Simulation summary

crystal; system; functional; remark; result
dissociative electron capture by gaseous AlCl₂(OH₂) to give AlCl(OH₂) + Cl⁻; -; ωB97M-V//ωB97X-D3(BJ); not checked against measurements; reaction threshold energy from thermochemistry at 0 K -0.26 eV
bare m-HfO₂(1̄11) surface; "surface Hf atom (bonded to 6 O, and to O of the adsorbate; 0.8 Å below the adsorbate-free surface's top heavy atom; one of 2 alike) beside reacted H2O2 (split into HO2 (on Hf) and H (on O)), coverage 0.76 per nm²"; PBEsol ΔSCF on r2SCAN+rVV10 geometries; "its lab check passed, but had no case like this; other products may be lower; less sure for a transition metal in a compound"; Hf 4f7/2 CLS relative to the substrate component -0.05 eV
the reaction CH2CHNH2* → CH2CHNH* + H* on Al/Ni-terminated NiAl(110); -; RPBE//rev-vdW-DF2; not checked against measurements; reaction energy with each species adsorbed separately 0.06 eV
RhF₆/H₂ thermal ALD process for Rh on Rh(111); doses: 10 Pa for 2 s then 100 Pa for 10 s, with 5 s purges; a mean-field microkinetic model on RPBE//rev-vdW-DF2 (worse than guessing on published processes); "this model missed its lab check; saturation is unsure, as dense layers rebuild the surface"; onset temperature of the ALD window in a scan from 50 to 400 °C 275 °C